Simulation summary

a collision-limit estimate on CCSD(T)//PBE0-D3(BJ) gives the gas-phase reaction Zr(iPr)(OMe)3 → Zr(OMe)3 + iPr (remark: not checked against measurements) an upper-limit estimate of log10(k$_{∞}$ / s⁻¹) at T = 200 °C of -8.9, an upper-limit estimate of log10(k$_{∞}$ / s⁻¹) at T = 300 °C of -3.8 and an upper-limit estimate of log10(k$_{∞}$ / s⁻¹) at T = 400 °C of -0.2.
a collision-limit estimate on ωB97M(2)//PBE0-D3(BJ) gives the gas-phase reaction Ti(MeCp)(OMe)3 → Ti(MeCp)(OMe)2 + OMe (remark: not checked against measurements) an upper-limit estimate of log10(k$_{∞}$ / s⁻¹) at T = 200 °C of -20.4, an upper-limit estimate of log10(k$_{∞}$ / s⁻¹) at T = 300 °C of -13.4 and an upper-limit estimate of log10(k$_{∞}$ / s⁻¹) at T = 400 °C of -8.5.
a collision-limit estimate on PBE0-D3(BJ) predicts that the gas-phase reaction ScBr → Sc + Br (remark: not checked against measurements; a ground state's spin is unsure) has an upper-limit estimate of log10(k$_{∞}$ / s⁻¹) at T = 200 °C of -27.2, an upper-limit estimate of log10(k$_{∞}$ / s⁻¹) at T = 300 °C of -19.8 and an upper-limit estimate of log10(k$_{∞}$ / s⁻¹) at T = 400 °C of -14.6.
a collision-limit estimate on ωB97M(2)//PBE0-D3(BJ) gives the gas-phase reaction PH3 → PH2 + H (remark: not checked against measurements) an upper-limit estimate of log10(k$_{∞}$ / s⁻¹) at T = 200 °C of -21.4, an upper-limit estimate of log10(k$_{∞}$ / s⁻¹) at T = 300 °C of -14.7 and an upper-limit estimate of log10(k$_{∞}$ / s⁻¹) at T = 400 °C of -10.0.
a collision-limit estimate on ωB97M(2)//PBE0-D3(BJ) predicts that the gas-phase reaction Al(NCO)3 → Al(NCO)2 + NCO (remark: not checked against measurements) has an upper-limit estimate of log10(k$_{∞}$ / s⁻¹) at T = 200 °C of -38.0, an upper-limit estimate of log10(k$_{∞}$ / s⁻¹) at T = 300 °C of -28.1 and an upper-limit estimate of log10(k$_{∞}$ / s⁻¹) at T = 400 °C of -21.1.
a collision-limit estimate on PBE0-D3(BJ) gives the gas-phase reaction [GaH2Et]2 → 2 GaH2Et (remark: not checked against measurements) an upper-limit estimate of log10(k$_{∞}$ / s⁻¹) at T = 200 °C of 7.4, an upper-limit estimate of log10(k$_{∞}$ / s⁻¹) at T = 300 °C of 9.5 and an upper-limit estimate of log10(k$_{∞}$ / s⁻¹) at T = 400 °C of 11.1.
a collision-limit estimate on CCSD(T)//PBE0-D3(BJ) gives the gas-phase reaction BF3(NH3) → BF3 + NH3 (remark: not checked against measurements) an upper-limit estimate of log10(k$_{∞}$ / s⁻¹) at T = 200 °C of 8.6, an upper-limit estimate of log10(k$_{∞}$ / s⁻¹) at T = 300 °C of 10.1 and an upper-limit estimate of log10(k$_{∞}$ / s⁻¹) at T = 400 °C of 11.2.
a collision-limit estimate on PBE0-D3(BJ) predicts that the gas-phase reaction BI2 → BI + I (remark: not checked against measurements) has an upper-limit estimate of log10(k$_{∞}$ / s⁻¹) at T = 200 °C of -10.9, an upper-limit estimate of log10(k$_{∞}$ / s⁻¹) at T = 300 °C of -6.4 and an upper-limit estimate of log10(k$_{∞}$ / s⁻¹) at T = 400 °C of -3.2.
a collision-limit estimate on PBE0-D3(BJ) gives the gas-phase reaction GeBr3 → GeBr2 + Br (remark: not checked against measurements) an upper-limit estimate of log10(k$_{∞}$ / s⁻¹) at T = 200 °C of -0.7, an upper-limit estimate of log10(k$_{∞}$ / s⁻¹) at T = 300 °C of 2.2 and an upper-limit estimate of log10(k$_{∞}$ / s⁻¹) at T = 400 °C of 4.3.
a collision-limit estimate on PBE0-D3(BJ) predicts that the gas-phase reaction Cu(tfac)2 → Cu(tfac) + tfac (tfac: trifluoroacetylacetonato) (remark: not checked against measurements) has an upper-limit estimate of log10(k$_{∞}$ / s⁻¹) at T = 200 °C of -13.3, an upper-limit estimate of log10(k$_{∞}$ / s⁻¹) at T = 300 °C of -7.3 and an upper-limit estimate of log10(k$_{∞}$ / s⁻¹) at T = 400 °C of -3.0.
a collision-limit estimate on CCSD(T)//PBE0-D3(BJ) gives the gas-phase reaction Fe(iPrCp)2 → Fe(iPrCp) + iPrCp (remark: not checked against measurements; a ground state's spin is unsure) an upper-limit estimate of log10(k$_{∞}$ / s⁻¹) at T = 200 °C of -31.3, an upper-limit estimate of log10(k$_{∞}$ / s⁻¹) at T = 300 °C of -21.7 and an upper-limit estimate of log10(k$_{∞}$ / s⁻¹) at T = 400 °C of -15.0.
a collision-limit estimate on CCSD(T)//PBE0-D3(BJ) gives the gas-phase reaction TeCl(NHtBu) → TeCl + NHtBu (remark: not checked against measurements; spin-orbit coupling is treated only roughly) an upper-limit estimate of log10(k$_{∞}$ / s⁻¹) at T = 200 °C of -6.1, an upper-limit estimate of log10(k$_{∞}$ / s⁻¹) at T = 300 °C of -1.8 and an upper-limit estimate of log10(k$_{∞}$ / s⁻¹) at T = 400 °C of 1.2.
a collision-limit estimate on CCSD(T)//PBE0-D3(BJ) gives the gas-phase reaction Te(OH)2 → Te(OH) + OH (remark: not checked against measurements) an upper-limit estimate of log10(k$_{∞}$ / s⁻¹) at T = 200 °C of -13.5, an upper-limit estimate of log10(k$_{∞}$ / s⁻¹) at T = 300 °C of -8.1 and an upper-limit estimate of log10(k$_{∞}$ / s⁻¹) at T = 400 °C of -4.3.
a collision-limit estimate on ωB97M-V//PBE0-D3(BJ) predicts that the gas-phase reaction GeMe → Ge + Me (remark: not checked against measurements) has an upper-limit estimate of log10(k$_{∞}$ / s⁻¹) at T = 200 °C of -12.1, an upper-limit estimate of log10(k$_{∞}$ / s⁻¹) at T = 300 °C of -7.3 and an upper-limit estimate of log10(k$_{∞}$ / s⁻¹) at T = 400 °C of -3.8.
a collision-limit estimate on PBE0-D3(BJ) gives the gas-phase reaction BBr3 → BBr2 + Br (remark: not checked against measurements) an upper-limit estimate of log10(k$_{∞}$ / s⁻¹) at T = 200 °C of -27.5, an upper-limit estimate of log10(k$_{∞}$ / s⁻¹) at T = 300 °C of -19.7 and an upper-limit estimate of log10(k$_{∞}$ / s⁻¹) at T = 400 °C of -14.3.
a collision-limit estimate on ωB97M(2)//PBE0-D3(BJ) gives the gas-phase reaction In(allyl)Cl2 → InCl2 + allyl (remark: not checked against measurements) an upper-limit estimate of log10(k$_{∞}$ / s⁻¹) at T = 200 °C of -3.8, an upper-limit estimate of log10(k$_{∞}$ / s⁻¹) at T = 300 °C of 0.1 and an upper-limit estimate of log10(k$_{∞}$ / s⁻¹) at T = 400 °C of 2.8.
a collision-limit estimate on r²SCAN-D4//PBE0-D3(BJ) gives the gas-phase reaction TiCl3I → TiCl3 + I (remark: not checked against measurements) an upper-limit estimate of log10(k$_{∞}$ / s⁻¹) at T = 200 °C of -11.5, an upper-limit estimate of log10(k$_{∞}$ / s⁻¹) at T = 300 °C of -6.6 and an upper-limit estimate of log10(k$_{∞}$ / s⁻¹) at T = 400 °C of -3.2.
a collision-limit estimate on ωB97M-V//PBE0-D3(BJ) gives the gas-phase reaction SiMe(OH)3 → Si(OH)3 + Me (remark: not checked against measurements) an upper-limit estimate of log10(k$_{∞}$ / s⁻¹) at T = 200 °C of -27.5, an upper-limit estimate of log10(k$_{∞}$ / s⁻¹) at T = 300 °C of -19.6 and an upper-limit estimate of log10(k$_{∞}$ / s⁻¹) at T = 400 °C of -14.0.
a collision-limit estimate on ωB97M(2)//PBE0-D3(BJ) gives the gas-phase reaction IrCp(chd) → Ir(chd) + Cp (chd: 1,3-cyclohexadiene) (remark: not checked against measurements) an upper-limit estimate of log10(k$_{∞}$ / s⁻¹) at T = 200 °C of -40.6, an upper-limit estimate of log10(k$_{∞}$ / s⁻¹) at T = 300 °C of -29.8 and an upper-limit estimate of log10(k$_{∞}$ / s⁻¹) at T = 400 °C of -22.3.
a collision-limit estimate on CCSD(T)//PBE0-D3(BJ) gives the gas-phase reaction GaMe2(OMe) → GaMe(OMe) + Me (remark: not checked against measurements) an upper-limit estimate of log10(k$_{∞}$ / s⁻¹) at T = 200 °C of -16.7, an upper-limit estimate of log10(k$_{∞}$ / s⁻¹) at T = 300 °C of -10.6 and an upper-limit estimate of log10(k$_{∞}$ / s⁻¹) at T = 400 °C of -6.3.
a collision-limit estimate on PBE0-D3(BJ) predicts that the gas-phase reaction Si(CH2SiMe3)(OMe)3 → Si(OMe)3 + CH2SiMe3 (remark: not checked against measurements) has an upper-limit estimate of log10(k$_{∞}$ / s⁻¹) at T = 200 °C of -23.0, an upper-limit estimate of log10(k$_{∞}$ / s⁻¹) at T = 300 °C of -15.4 and an upper-limit estimate of log10(k$_{∞}$ / s⁻¹) at T = 400 °C of -10.0.
a collision-limit estimate on PBE0-D3(BJ) predicts that the gas-phase reaction Sr(triaz)2 → Sr(triaz) + triaz (triaz: 1,3-diisopropyltriazenido) (remark: not checked against measurements) has an upper-limit estimate of log10(k$_{∞}$ / s⁻¹) at T = 200 °C of -21.6, an upper-limit estimate of log10(k$_{∞}$ / s⁻¹) at T = 300 °C of -14.3 and an upper-limit estimate of log10(k$_{∞}$ / s⁻¹) at T = 400 °C of -9.1.
a collision-limit estimate on r²SCAN-D4//PBE0-D3(BJ) gives the gas-phase reaction SeMeI → SeMe + I (remark: not checked against measurements; spin-orbit coupling is treated only roughly) an upper-limit estimate of log10(k$_{∞}$ / s⁻¹) at T = 200 °C of -3.3, an upper-limit estimate of log10(k$_{∞}$ / s⁻¹) at T = 300 °C of -0.1 and an upper-limit estimate of log10(k$_{∞}$ / s⁻¹) at T = 400 °C of 2.3.
a collision-limit estimate on ωB97M(2)//PBE0-D3(BJ) gives the gas-phase reaction SiMe3(SiCl3) → SiMe3 + SiCl3 (remark: not checked against measurements) an upper-limit estimate of log10(k$_{∞}$ / s⁻¹) at T = 200 °C of -19.3, an upper-limit estimate of log10(k$_{∞}$ / s⁻¹) at T = 300 °C of -12.5 and an upper-limit estimate of log10(k$_{∞}$ / s⁻¹) at T = 400 °C of -7.7.